In3Pb2Sb3Sn [R3] by HSE06 => aggregate compressional wave velocity VP 2.690 km s⁻¹, polycrystalline shear wave velocity 1.522 km s⁻¹, θD from elastic constants 161.5 K
CaCuGaY [F-43m] by PET-OMat-S (machine-learned potential) => aggregate compressional wave velocity VP 4.380 km s⁻¹, polycrystalline shear wave velocity 2.445 km s⁻¹, θD from elastic constants 286.6 K
Fe3Mo [I4/mmm] by PBEsol (remark: doubtful) => aggregate compressional wave velocity VP 6.658 km s⁻¹, polycrystalline shear wave velocity 3.682 km s⁻¹, θD from elastic constants 543.6 K
In2Ga2AlAs2P3 [Cm] by MACE-MPA-0+D3(BJ) (machine-learned potential) => aggregate compressional wave velocity VP 5.243 km s⁻¹, polycrystalline shear wave velocity 2.775 km s⁻¹, θD from elastic constants 323.0 K
FeGaGe [F-43m] by SevenNet-l3i5 (machine-learned potential) => aggregate compressional wave velocity VP 3.402 km s⁻¹, polycrystalline shear wave velocity 0.946 km s⁻¹, θD from elastic constants 129.4 K
ordered AlP0.2As0.2Sb0.6 [Imm2] by PBEsol => aggregate compressional wave velocity VP 5.224 km s⁻¹, polycrystalline shear wave velocity 2.905 km s⁻¹, θD from elastic constants 325.5 K
C2NVW2 [Amm2] by PBEsol => aggregate compressional wave velocity VP 7.611 km s⁻¹, polycrystalline shear wave velocity 4.633 km s⁻¹, θD from elastic constants 714.4 K
W6PtAg [Pm-3] by PET-OMAD-S (machine-learned potential) => aggregate compressional wave velocity VP 4.582 km s⁻¹, polycrystalline shear wave velocity 2.067 km s⁻¹, θD from elastic constants 277.8 K
Sc2GeSe4 [Fd-3m] by PET-MAD-S 1.6 (machine-learned potential) => aggregate compressional wave velocity VP 3.970 km s⁻¹, polycrystalline shear wave velocity 1.682 km s⁻¹, θD from elastic constants 191.7 K
AcLaS2Se2Tl2 [P2/m] by PBEsol => aggregate compressional wave velocity VP 3.179 km s⁻¹, polycrystalline shear wave velocity 1.747 km s⁻¹, θD from elastic constants 185.5 K
Ba2NbO6Zr [Fm-3m] by SevenNet-0 (machine-learned potential) => aggregate compressional wave velocity VP 6.306 km s⁻¹, polycrystalline shear wave velocity 3.437 km s⁻¹, θD from elastic constants 464.3 K
CdHg2Mg3Se2Te4 [P1] by PBEsol (remark: doubtful: it relaxed to a cell whose proportions differ from the given one's by over 8%) => aggregate compressional wave velocity VP 3.275 km s⁻¹, polycrystalline shear wave velocity 1.553 km s⁻¹, θD from elastic constants 164.8 K
ordered Ga0.8Al0.2As [I-4m2] by PBEsol => aggregate compressional wave velocity VP 5.038 km s⁻¹, polycrystalline shear wave velocity 2.919 km s⁻¹, θD from elastic constants 340.6 K
F6Rb2Zn [Fm-3m] by vdW-DF-cx => aggregate compressional wave velocity VP 2.676 km s⁻¹, polycrystalline shear wave velocity 1.364 km s⁻¹, θD from elastic constants 177.1 K
MgScCu2 [Fm-3m] by SevenNet-l3i5 (machine-learned potential) => aggregate compressional wave velocity VP 5.233 km s⁻¹, polycrystalline shear wave velocity 2.489 km s⁻¹, θD from elastic constants 330.4 K
Ba2CoFeMn2P4 [C222] by PBEsol => aggregate compressional wave velocity VP 5.401 km s⁻¹, polycrystalline shear wave velocity 3.137 km s⁻¹, θD from elastic constants 400.1 K
Ti4AlAg3 [I4/mmm] by PBEsol => aggregate compressional wave velocity VP 5.108 km s⁻¹, polycrystalline shear wave velocity 2.424 km s⁻¹, θD from elastic constants 320.9 K
N3VZr2 [Immm] by PBEsol => aggregate compressional wave velocity VP 7.987 km s⁻¹, polycrystalline shear wave velocity 4.542 km s⁻¹, θD from elastic constants 678.9 K
ordered CuAlTe0.5Se0.5S [P1] by PBEsol => aggregate compressional wave velocity VP 5.102 km s⁻¹, polycrystalline shear wave velocity 2.629 km s⁻¹, θD from elastic constants 318.8 K
ordered Al0.25In0.75Se [Pm-3m] by PET-OMat-S (machine-learned potential) => aggregate compressional wave velocity VP 3.870 km s⁻¹, polycrystalline shear wave velocity 1.764 km s⁻¹, θD from elastic constants 202.7 K
CInLi [F-43m] by PET-OMat-S+D3(BJ) (machine-learned potential) => aggregate compressional wave velocity VP 5.639 km s⁻¹, polycrystalline shear wave velocity 3.468 km s⁻¹, θD from elastic constants 486.7 K
Cd2TeSe [P-4m2] by LDA => aggregate compressional wave velocity VP 3.479 km s⁻¹, polycrystalline shear wave velocity 1.605 km s⁻¹, θD from elastic constants 173.0 K
Br2CaCl2 [P-1] by PBEsol => aggregate compressional wave velocity VP 2.561 km s⁻¹, polycrystalline shear wave velocity 1.361 km s⁻¹, θD from elastic constants 147.8 K
Au4In7Sn [P-43m] by PET-OMAD-S (machine-learned potential) => aggregate compressional wave velocity VP 2.923 km s⁻¹, polycrystalline shear wave velocity 1.167 km s⁻¹, θD from elastic constants 137.5 K
CrFeNb6V4 [C2/m] by PBEsol => aggregate compressional wave velocity VP 5.428 km s⁻¹, polycrystalline shear wave velocity 1.920 km s⁻¹, θD from elastic constants 264.5 K
K2AlTlTe4 [I-42m] by BEEF-vdW => aggregate compressional wave velocity VP 2.537 km s⁻¹, polycrystalline shear wave velocity 1.441 km s⁻¹, θD from elastic constants 144.2 K
PdTa3 [Pm-3n] by EAM (force field) => aggregate compressional wave velocity VP 4.064 km s⁻¹, polycrystalline shear wave velocity 1.813 km s⁻¹, θD from elastic constants 230.9 K
HfIn2N3 [P-3m1] by PBEsol (remark: doubtful: two programs disagree under PBEsol) => aggregate compressional wave velocity VP 4.661 km s⁻¹
MoNNb [Pmn2_1] by PBEsol => aggregate compressional wave velocity VP 7.298 km s⁻¹, polycrystalline shear wave velocity 3.923 km s⁻¹, θD from elastic constants 561.5 K
RhNi3 [I4/mmm] by PBEsol => aggregate compressional wave velocity VP 6.125 km s⁻¹, polycrystalline shear wave velocity 3.283 km s⁻¹, θD from elastic constants 486.5 K
F4La3LuS4 [Imm2] by PBEsol => aggregate compressional wave velocity VP 5.045 km s⁻¹, polycrystalline shear wave velocity 2.663 km s⁻¹, θD from elastic constants 337.5 K
Cs2H6IrK [Fm-3m] by MACE-MPA-0 (machine-learned potential) => aggregate compressional wave velocity VP 2.926 km s⁻¹, polycrystalline shear wave velocity 1.512 km s⁻¹, θD from elastic constants 194.4 K